First-principles data

When AgCd2InS4 in I-42m (biaxially strained by -4.5% in the (001) plane) is calculated with HSE06 hybrid DFT, the calculated Eg (direct) is 1.724 eV, the E(ε) − E(0) is 16.93 meV atom⁻¹ and the mean biaxial stress (tension positive) is -2.467 GPa.
We ran TASK on AlSiCN in P3m1 (P = 2 GPa) and found that its calculated Eg (direct) is 5.798 eV.